Simulation summary

Crystal; Symmetry; Theory; Result
YZn12; I4/mmm; DFT (r2SCAN); E_form -0.21 eV per atom
Hf3Si4Se2; I4/mmm, #139; r2SCAN+rVV10; "density 8.29 g/cm^3; E_hull (compound itself excluded from the hull) 58 meV/atom; cohesive energy E_c 5.86 eV per atom; density of states at the Fermi level 0.27 per eV per atom"